Computed values

LiCaAgAl (space group F4̄3m)
functional: WC
electronic density of states near the Fermi level (within about 0.2 eV): 0.563 states/eV per atom
⟨vF⟩: 4.615 10⁵ m/s

L12 AgPt₃ (space group Pm3̄m)
functional: WC
electronic density of states near the Fermi level (within about 0.2 eV): 0.937 states/eV per atom